DFT results

Calculations on LaZrCu₂Ga₂ (P-6m2, #187) with BEEF-vdW yield a D(E) averaged from about 0.2 eV below to about 0.2 eV above EF of 0.977 states/eV per atom. With HSE06, we obtain for Zn₂Cd₂Se₂TeS (P1, #1) an E_form of -0.76 eV/atom. Calculations on WRu₂Zn (Fm-3m, #225) (P = 10 GPa) with PBEsol yield a lowest zone-centre optic mode frequency (negative when imaginary) of 152.7 cm⁻¹. With SevenNet-l3i5 (machine-learned potential), we obtain for HfInTe2 (R-3m) a bulk modulus K of 18 GPa. Calculations on TaNb₃Ti₂C₃ (P3m1, #156) with r2SCAN yield an E_form of -0.67 eV/atom. With HSE06, we obtain for CaNbB₄ (P6/mmm, #191) a bulk modulus K of 196 GPa. Calculations on HfNbN₂ (P-3m1, #164) with AM05 yield a D(E) averaged from about 0.2 eV below to about 0.2 eV above EF of 0.286 states/eV per atom. Calculations on GeSi5C2 (Pmm2) with PET-MAD-S 1.6 (machine-learned potential) yield a cell volume per atom of 14.7 A^3/atom. Calculations on SrSiN₂ (I-42d, #122) with LDA yield an electron effective mass of 1.03 m0. With r2SCAN+rVV10, we obtain for Li₂TaBiO₆ (R3, #146) ((0001) plane strained biaxially by +1%) a cell volume per atom of 11.0 A^3/atom. Calculations on Ti3Ir2Si3 (P-62m) with r2SCAN yield a calculated energy gap of 0.00 eV. Calculations on KAuS₂ (P4/mbm, #127) with SevenNet-0 (machine-learned potential) yield a bulk modulus K of 17 GPa. With WC, we obtain for NbNi2Al (P63/mmc) a cell volume per atom of 13.3 A^3/atom. With HSE06, we obtain for SnTiGe₂Te₂ (P4mm, #99) a cell volume per atom of 22.2 A^3/atom. With PBEsol, we obtain for Co₂MnIn (Fm-3m, #225) a cell volume per atom of 12.7 A^3/atom. Calculations on ZnCd₃SSe₂Te (Cm, #8) (under uniaxial strain of +3% in the [010] direction) with HSE06 yield a calculated lowest direct band-gap energy E_dir of 1.485 eV, an E_strained − E_unstrained of 3.810 meV/atom and a σ (uniaxial, tension positive) of 1.449 GPa. With MS-PBEl, we obtain for PtNiSi (F-43m, #216) (same cell size and shape as PtPdSi) (remark: doubtful) a net spin moment of 0.09 μB per atom. With r2SCAN, we obtain for Lu₆WO₁₂ (R-3, #148) a Γ-point frequency of the computational cell's topmost phonon branch of 806.0 cm⁻¹. Calculations on PtCu (Pm-3m) with LDA (remark: without LO-TO splitting) yield a top zone-centre optical mode of 226 cm⁻¹. Calculations on RbMgSbBr₆ (P312, #149) with HSE06 (remark: doubtful) yield an electron effective mass of 0.99 m0. With DD-RSH-CAM+SOC, we obtain for SbNTe (P21/c) (+3% biaxial strain in the (001) plane, other dimensions held) a calculated energy gap of 1.35 eV. Calculations on HgZn₂SeTe₂ (Imm2, #44) (under uniaxial strain of +1% in the [010] direction) with BEEF-vdW yield a cell volume per atom of 30.7 A^3/atom. Calculations on HfAg₅ (P4/mmm, #123) ((001) plane strained biaxially by -1%) with MACE-MPA-0 (machine-learned potential) yield a cell volume per atom of 18.6 A^3/atom. With PBEsol+D3(BJ), we obtain for NaZnSeH (R-3m, #166) an average ε∞ of 5.210, a polarization-averaged long-wavelength refractive index of 2.282 and an optical birefringence (extraordinary minus ordinary) of -0.302.